Calculated properties

Q: What does RPBE ΔSCF on r²SCAN+rVV10 geometries give for a P atom (bonded to 3 H, and to Mo of the surface) of intact adsorbed PH3 on bare Mo(110) (coverage 0.89 per nm²) (remark: its lab check passed, but had no case like this; at best metastable, as a reacted form is lower)?
A: The core-level P 2p3/2 binding energy (from the Fermi level, calibrated to one measured line) is 129.58 eV.

Task: estimate the HSE06 ΔSCF result for the mean line of the regular P atoms inside the GaP in a stack of fully strained GaP epilayer on (001)-oriented silicon (remark: one small model of the interface).
Answer: core-level P 2p3/2 binding energy (from the valence band maximum of Si, calibrated to one measured line) 128.61 eV

Q: What does HSE06 ΔSCF on r²SCAN+rVV10 geometries give for a P atom (in C4H10O3P; bonded to 3 O and C) of reacted BuPO3H2 (split into C4H10O3P (on Zr) and H (on O)) on ZrO$_2$(-111) (monoclinic, hydroxylated, bridging OH at 4.5 nm⁻²) (surface coverage 0.75 nm⁻²) (remark: its lab check passed, but had no case like this; other products may be lower)?
A: The core-level P 2p3/2 binding energy (from the vacuum level of the adsorbate-free surface, calibrated to one measured line) is 137.92 eV.

Task: estimate the PBEsol ΔSCF on r²SCAN+rVV10 geometries result for a P atom (bonded to 3 H, and to Ir of the surface) of intact adsorbed PH3 on uncovered (111) face of iridium (surface coverage 0.98 nm⁻²) (remark: its lab check passed, but had no case like this; at best metastable, as a reacted form is lower).
Answer: core-level P 2p3/2 binding energy (from the Fermi level, calibrated to one measured line) 130.74 eV

Task: estimate the RPBE ΔSCF on r²SCAN+rVV10 geometries result for a P atom (bonded to 3 F and Pt; one of 4 alike) of gaseous tetrakis(trifluorophosphine)platinum (Pt(PF3)4) (isolated molecular species) (remark: its lab check passed, but lacked some of these elements).
Answer: core-level P 2p3/2 binding energy (from the vacuum level, calibrated to one measured line) 140.83 eV and core-level P 2p3/2 binding-energy shift (relative to P bonded to 3 H in gaseous PH3) 3.79 eV

Q: What does HSE06 ΔSCF on r²SCAN+rVV10 geometries give for a P atom (bonded to 3 H, and to Si of the surface) of intact adsorbed PH3 on bare β-Si$_3$N$_4$ (0001) surface (surface coverage 0.67 nm⁻²) (remark: its lab check passed, but had no case like this; the surface is metastable, as it has a lower form; at best metastable, as a reacted form is lower)?
A: The core-level P 2p3/2 binding energy (from the vacuum level of the adsorbate-free surface, calibrated to one measured line) is 137.64 eV.

Task: estimate the PBEsol ΔSCF on HSE06 geometries result for an added P atom (bonded to 3 O at 1.61 to 1.65 Å; 3.1 Å into the amorphous SiO2 from the interface) at a Si dangling bond (backed by three O) with P in place of the Si (charge 0; 3.1 Å into the amorphous SiO2 from the interface) in a stack of SiO$_2$/Si(001) interface (remark: atoms' shifts narrowly missed their lab check; one small model of the interface).
Answer: core-level P 2p3/2 binding energy (from the valence band maximum of Si, calibrated to one measured line) 132.99 eV

Task: estimate the r²SCAN ΔSCF on r²SCAN+rVV10 geometries result for a P atom (in a molecule with no bond to the surface; bonded to 3 O and C) of intact adsorbed BuPO3H2 on (101)-oriented α-cristobalite SiO$_2$ with a single-silanol surface concentration of 4.9 × 10¹⁴ cm⁻² (surface coverage 0.61 nm⁻²) (remark: its lab check passed, but had no case like this).
Answer: core-level P 2p3/2 binding energy (from the vacuum level of the adsorbate-free surface, calibrated to one measured line) 139.24 eV

Task: estimate the PBEsol ΔSCF on r²SCAN+rVV10 geometries result for a P atom (bonded to 2 H and C) of gaseous (tert-butyl)phosphine (PH2(tBu)) (isolated molecule).
Answer: core-level P 2p3/2 binding energy (from the vacuum level, calibrated to one measured line) 136.02 eV and core-level P 2p3/2 binding-energy shift (relative to P bonded to 3 H in gaseous PH3) -1.02 eV

Task: estimate the r²SCAN ΔSCF on r²SCAN+rVV10 geometries result for a P atom (bonded to 2 Ru and 2 Al of the surface) of reacted PCl3 (split into P (on Al and Ru) and 3 × Cl (on Al and Ru)) on bare RuAl(110) (coverage 1.00 per nm²) (remark: its lab check passed, but had no case like this; other products may be lower).
Answer: core-level P 2p3/2 binding energy (from the Fermi level, calibrated to one measured line) 128.52 eV

Q: What does HSE06 ΔSCF on r²SCAN+rVV10 geometries give for a P atom (in Cl2P; bonded to 2 Cl, and to O of the surface) of reacted PCl3 (split into Cl2P (on O) and HCl (with H from the slab, with no bond to the surface)) on α-Al$_2$O$_3$ (0001) (hydroxylated, bridging OH: 15.3 nm⁻²) (surface coverage 0.73 nm⁻²) (remark: its lab check passed, but had no case like this; other products may be lower)?
A: The core-level P 2p3/2 binding energy (from the vacuum level of the adsorbate-free surface, calibrated to one measured line) is 137.34 eV.

Task: estimate the PBEsol ΔSCF on r²SCAN+rVV10 geometries result for a P atom (bonded to 3 H, and to Cu of the surface) of intact adsorbed PH3 on uncovered (111) face of copper (surface coverage 1.14 nm⁻²) (remark: its lab check passed, but had no case like this).
Answer: core-level P 2p3/2 binding energy (from the Fermi level, calibrated to one measured line) 130.91 eV

Task: estimate the r²SCAN ΔSCF on HSE06 geometries result for an added P atom (bonded to 3 Si at 2.29 to 2.35 Å; 0.5 Å into the Si from the interface) at a Si dangling bond (backed by three Si) with P in place of the Si (charge 0; 0.5 Å into the Si from the interface) in a stack of HfO$_2$/Si(001) interface (remark: atoms' shifts narrowly missed their lab check; one small model of the interface).
Answer: core-level P 2p3/2 binding energy (from the valence band maximum of Si, calibrated to one measured line) 128.50 eV

Q: What does PBEsol ΔSCF on r²SCAN+rVV10 geometries give for a surface P atom (bonded to 3 In, and to Hf of the adsorbate; 0.3 Å below the adsorbate-free surface's top heavy atom) beside the adsorbed product of the step HfCl4 → HfCl3* + Cl* on pristine InP (110) facet (surface coverage 0.68 nm⁻²) (remark: its lab check passed, but had no case like this; the product may have lower forms)?
A: The core-level P 2p3/2 binding energy (from the vacuum level of the adsorbate-free surface, calibrated to one measured line) is 133.77 eV and the core-level P 2p3/2 binding-energy shift (relative to the substrate's own line) is 0.26 eV.

Task: estimate the PBEsol ΔSCF on HSE06 geometries result for the mean line of the regular P atoms inside the In0.5Ga0.5P in a stack of epitaxial In$_{0.5}$Ga$_{0.5}$P constrained to the in-plane lattice of its GaAs(001) substrate (remark: one small model of the interface; the alloy is an ordered stand-in).
Answer: core-level P 2p3/2 binding energy (from the valence band maximum of GaAs, calibrated to one measured line) 128.66 eV

Q: What does r²SCAN ΔSCF on r²SCAN+rVV10 geometries give for a P atom (bonded to 3 N) of gaseous tris(dimethylamino)phosphine (P(NMe2)3) (isolated molecular species)?
A: The core-level P 2p3/2 binding energy (from the vacuum level, calibrated to one measured line) is 136.37 eV, the core-level P 2p3/2 binding-energy shift (relative to P bonded to 3 H in gaseous PH3) is -0.67 eV, the initial-state part of the P 2p3/2 shift (relative to P bonded to 3 H in gaseous PH3) is 0.32 eV and the final-state (screening) part of the P 2p3/2 shift (relative to P bonded to 3 H in gaseous PH3) is -0.99 eV.

Q: What does PBEsol ΔSCF on r²SCAN+rVV10 geometries give for a P atom (bonded to 3 Rh of the surface) of reacted PCl3 (split into P (on Rh) and 3 × Cl (on Rh)) on uncovered (111) face of rhodium (surface coverage 1.01 nm⁻²) (remark: its lab check passed, but had no case like this; other products may be lower)?
A: The core-level P 2p3/2 binding energy (from the Fermi level, calibrated to one measured line) is 128.72 eV.

Q: What does PBEsol ΔSCF on HSE06 geometries give for an added P atom (bonded to 1 O at 1.66 Å, 1 Si at 2.29 Å and 1 Ge at 2.33 Å; 0.5 Å into the Si0.75Ge0.25 from the Si0.75Ge0.25/SiO2 interface at the channel's upper face) at a Si dangling bond (backed by one Ge, one O and one Si) with P in place of the Si (charge 0; 0.5 Å into the Si0.75Ge0.25 from the Si0.75Ge0.25/SiO2 interface at the channel's upper face) in a stack of HfO$_2$/SiO$_2$ on (001) Si$_{0.75}$Ge$_{0.25}$ coherently strained to silicon (remark: atoms' shifts narrowly missed their lab check; one small model of the interface; the alloy is an ordered stand-in)?
A: The core-level P 2p3/2 binding energy (from the valence band maximum of Si0.75Ge0.25, calibrated to one measured line) is 130.08 eV.

Task: estimate the PBEsol ΔSCF on r²SCAN+rVV10 geometries result for a P atom (in PH2; bonded to 2 H, and to Si and Ti of the surface) of reacted PH3 (split into PH2 (on Si and Ti) and H (on Si and Ti)) on clean (001)-oriented C54 TiSi$_2$ surface (surface coverage 0.64 nm⁻²) (remark: its lab check passed, but had no case like this; the thin slab distorts; the surface is metastable, as it has a lower form; other products may be lower).
Answer: core-level P 2p3/2 binding energy (from the Fermi level, calibrated to one measured line) 129.83 eV

Q: What does RPBE ΔSCF on r²SCAN+rVV10 geometries give for a P atom (bonded to 3 H, and to Ru of the surface) of intact adsorbed PH3 on (0001) surface of ruthenium with every fcc hollow occupied by one hydrogen atom (surface coverage 0.99 nm⁻²) (remark: its lab check passed, but had no case like this)?
A: The core-level P 2p3/2 binding energy (from the Fermi level, calibrated to one measured line) is 131.06 eV.

Task: estimate the RPBE ΔSCF on r²SCAN+rVV10 geometries result for a P atom (bonded to 5 F) of gaseous phosphorus pentafluoride (PF5) (isolated molecular species).
Answer: core-level P 2p3/2 binding energy (from the vacuum level, calibrated to one measured line) 144.00 eV and core-level P 2p3/2 binding-energy shift (relative to P bonded to 3 H in gaseous PH3) 6.96 eV

Q: What does HSE06 ΔSCF on r²SCAN+rVV10 geometries give for a P atom (bonded to 3 H, and to Zn of the surface) of intact adsorbed PH3 on clean surface of InGaZnO$_4$ in the amorphous phase (surface coverage 0.86 nm⁻²) (remark: its lab check passed, but had no case like this; one small patch, and a learned potential made the glass)?
A: The core-level P 2p3/2 binding energy (from the vacuum level of the adsorbate-free surface, calibrated to one measured line) is 138.05 eV.

Task: estimate the RPBE ΔSCF on r²SCAN+rVV10 geometries result for a P atom (bonded to 3 H, and to Ta of the surface) of intact adsorbed PH3 on bare cubic TaN(100), distorted (coverage 0.65 per nm²) (remark: its lab check passed, but had no case like this; the thin slab distorts; the surface is metastable, as it has a lower form; the slab is probably too thin, so it may be 0.4 eV off).
Answer: core-level P 2p3/2 binding energy (from the Fermi level, calibrated to one measured line) 131.73 eV